Calculations on the band of the O-H stretch of OH bonded to Si (one mode per cell) at the reacting site before the step O-SiMe3* + AlMe3 → O-AlMe2* + SiMe4 (earlier: SiMe3(NMe2) binds at O-H and loses NMe2 as HNMe2) on low-cristobalite SiO$_{2}$(101) (single-silanol coverage: 4.9 nm⁻²) (slab model with a cell area of 1.6 nm²) with rev-vdW-DF2 yield a ⟨d⟩ of the stretching bonds of 0.974 Å.